DFT results

Formula	Symmetry	Case	expt.	Method	Remark	Result
α-PbO2-type manganese(II) fluoride	-	-	MnF2 (P42/mnm): formation enthalpy -189 kcal/mol (298 K)	r²SCAN+U	-	enthalpy of formation -2.95 eV atom⁻¹
Cs12Ag5BiCuTa5Te20Se4	F222	neutral V_Ag defect	-	r²SCAN+rVV10	-	vacancy-induced change in total magnetic moment 0.89 μB
Pd3B2	R-3c	(11-26) surface	-	r2SCAN meta-GGA	-	E_vac − E_F 4.73 eV
(201) α-tellurium dioxide surface	P41212	-	-	r²SCAN+rVV10	-	E_surf 0.65 J m-2
ZnSn(BO3)2	R-3	-	-	r²SCAN+rVV10	-	enthalpy of formation -2.25 eV atom⁻¹
CoOF (cobalt oxyfluoride)	Pmn21	(010)-oriented surface	-	r²SCAN+U	-	E_vac − E_VBM 8.41 eV
PdIn14Ge6S28	P-1	-	-	r²SCANh	-	enthalpy of formation -0.56 eV atom⁻¹
Cu2SO4	I41/a	(110) surface	-	r²SCAN+U+rVV10	-	E_surf 0.30 J m-2
Ho2AlGe2	Immm	(011) surface	-	r2SCAN meta-GGA	-	E_surf 1.09 J m-2
La2Si2O7 (lanthanum disilicate)	P21/c	-	-	HSE06 hybrid DFT	-	computed band-gap energy 6.47 eV
ruthenium hafnium silicide (Ru2HfSi)	Fm-3m	start: r²SCAN	-	GW (G0W0 from r²SCAN)	-	computed band-gap energy 0.54 eV
BiAsSe3	P21/c	-	-	vdW-DF-cx	-	volumetric mass density 6.69 g/cm^3; energy above the convex hull of competing phases 55 meV/atom
yttrium aluminum vanadium oxide (Y3Al3V2O12)	Ia-3d	-	-	HSE06 hybrid DFT	the magnetic order is undecided	net magnetic moment μ 0.20 μB per atom
CaBi2O4	R-3m	(0001) surface	-	r²SCAN+U	-	E_vac − E_VBM 4.70 eV
Ca2BN2H	P21/m	-	Ca2BN2H (orthorhombic, Pnma): density 2.365 g/cm³ (calculated from X-ray cell)	r2SCAN meta-GGA	-	volumetric mass density 2.55 g/cm^3; energy above the convex hull of competing phases 89 meV/atom; cohesive energy per atom 4.83 eV atom⁻¹
CoMn7O8	F-43m	-	-	r2SCAN meta-GGA	-	net magnetic moment μ 0.00 μB per atom
tantalum nitride (Ta30N49)	Cm	-	-	r2SCAN meta-GGA	-	B_0 251 GPa
Sr3Ge2Sb4	P21/c	-	-	r2SCAN meta-GGA	-	modulus of rigidity (G) 24 GPa; Young's modulus (Y) 58 GPa
Mg9Be intermetallic	Pmmn	(010)-oriented surface	-	RPBE	-	adsorption energy of atomic hydrogen at the GGA-RPBE level -0.16 eV
Ti4Hg2TlC3	R3m	-	-	r2SCAN meta-GGA	-	net magnetic moment μ 0.00 μB per atom
lithium zinc gallium oxide (LiZn2GaO4)	Pmn21	-	-	r2SCAN meta-GGA	-	cell volume per atom 11.3 Å^3/atom
cesium tantalum oxide (Cs6TaO4)	C2221	(100)-oriented surface	-	r²SCAN+rVV10	-	E_surf 0.06 J m-2
Mg3N2 (magnesium nitride)	Ia-3	-	density 2.71 g/cm³ (cubic, 298 K), cohesive energy 3.8417 eV per atom (enthalpy of atomisation at 298.15 K)	r2SCAN meta-GGA	-	volumetric mass density 2.74 g/cm^3; energy above the convex hull of competing phases -366 meV/atom; cohesive energy per atom 3.86 eV atom⁻¹
gallium selenide (Ga2Se5)	C2	-	-	HSE06 hybrid DFT	-	computed band-gap energy 2.09 eV